Computed values

DFT (r2SCAN) run on KRb3Cs2F6 (C2/m) finished: VB1–VB2 splitting = 0.00 eV